We ran DFT (PBE) on chalcopyrite CuAlS2 (+1% axial strain in the [100] direction) and found that its hole effective mass (harmonic mean over directions) is 0.738 m0, its strain energy is 0.333 meV atom⁻¹ and its uniaxial stress (tension positive) is 0.618 GPa. In the lab, unstrained CuAlS2 (I-42d) shows a hole mass of 1.1 m_e (single crystal, heavy holes, topmost valence band V1, from exciton translation mass 1.0-1.3, exciton reflectivity analysis).

We ran DFT (PBEsol) on CdPO3 (R3) (under uniaxial strain of +2.4% in the [0001] direction, other dimensions fixed) and found that its strain energy is 0.995 meV atom⁻¹ and its uniaxial stress (tension positive) is 0.934 GPa.

When Si2GeO6 (C222) (pressurized to 20 GPa) is calculated with rigid-ion Morse (force field), the atomic volume is 9.9 A^3/atom.

We ran DFT-LDA on KNaH2 (P4/mmm) and found that its atomic volume is 17.1 A^3/atom.

When ordered MoSe0.5Te1.5 (P3m1) (+1% axial strain in the [11-20] direction) is calculated with rev-vdW-DF2, the atomic volume is 24.2 A^3/atom.

We ran DFT-LDA on ZrTa (R-3m) (remark: doubtful: it includes the strain energy of another functional's geometry) and found that its enthalpy of formation is 0.27 eV per atom.

We ran DFT (PBEsol) on antiperovskite Na3OCl ((111) plane strained biaxially by +1%) and found that its hole effective mass (harmonic mean over directions) is 1.826 m0, its strain energy is 0.643 meV atom⁻¹ and its mean in-plane stress (negative in compression) is 0.664 GPa.

When TiO2 (Fd-3m) is calculated with DFT (PBE), the calculated smallest direct gap is 3.438 eV. Measurements on TiO2 (anatase, I41/amd) find a smallest direct gap of 3.5 eV.